Simulation summary

| Crystal | System | Theory | Remark | Reaction barrier referenced to the separately adsorbed reactants [eV] |
|---|---|---|---|---|
| elementary step RuF₅* + Si* → RuF₄* + SiF* on Ru(0001) | - | rev-vdW-DF2 | this method missed its lab check | 0.45 |
| MoBr₄* + BH₂* → MoBr₃* + BH₂Br* on Mo(110) | - | rev-vdW-DF2 | this method missed its lab check; only an estimate, as no saddle converged; a reactant or product has no intact minimum; further bonds break past the saddle | 0.68 |
| elementary step RhHCl₂* + H* → RhCl₂* + H₂* on Rh(111) | - | rev-vdW-DF2 | this method missed its lab check; only an estimate, as no saddle converged | 0.46 |
| reaction Al(CH3CH(CH2)CH3)2* + TiCpCl3* → Al(CH3CH(CH2)CH3)2Cl* + TiCpCl2* on Al-terminated Al3Ti(110) | - | r2SCAN+rVV10//rev-vdW-DF2 | the same calculation in rev-vdW-DF2 missed its lab check; may include the slab's own magnetism; the program warned about an electronic state; a lower minimum lies just before the saddle; the top lies below the separated reactants or products | -0.01 |
| H₂* + F* → HF* + H* on the aluminum-terminated (100) surface of RuAl | - | rev-vdW-DF2 | this method missed its lab check; the top lies below the separated reactants or products | 1.42 |
| acac(ads) + CH₃OH(ads) → Hacac(ads) + CH₃O(ads) on Ir(211) | Hacac: acetylacetone (enol), acac: acetylacetonate | RPBE//rev-vdW-DF2 | - | 0.67 |
| the reaction SiH4* + Br* → SiH3* + HBr* on Si-terminated TiSi(210) (axes b < c < a) | - | rev-vdW-DF2 | this method missed its lab check; only an estimate, as no saddle converged | 1.45 |
| elementary step HCOOH* + Cl* → HCOO* + HCl* on Cu(111) | - | r2SCAN+rVV10//rev-vdW-DF2 | the same calculation in rev-vdW-DF2 missed its lab check; the top lies below the separated reactants or products | 0.84 |
| step Si₃H₈* + F* → SiH₃SiH₂SiH₂* + HF* on the Si-terminated (111) facet of the C54 phase of TiSi₂ | - | optB88-vdW//rev-vdW-DF2 | the same calculation in rev-vdW-DF2 missed its lab check | 1.55 |
| O* + HF* → F* + OH* on W(110) | - | rev-vdW-DF2 | this method missed its lab check | 0.01 |
| the reaction Al(CH3CH(CH2)CH3)2* + TiCl4* → Al(CH3CH(CH2)CH3)2Cl* + TiCl3* on Al-terminated γ-TiAl(110) | - | r2SCAN+rVV10//rev-vdW-DF2 | the same calculation in rev-vdW-DF2 missed its lab check; the energy of spin polarization is rev-vdW-DF2's; the program warned about an electronic state; a lower minimum lies just before the saddle; the slab's lower magnetic state isn't used | 0.52 |
| the reaction Ni(EtCp)* + H* → Ni* + EtCpH* on Ni(111) | EtCpH: 1-ethylcyclopentadiene | optB88-vdW//rev-vdW-DF2 | the same calculation in rev-vdW-DF2 missed its lab check; only an estimate, as no saddle converged | 1.50 |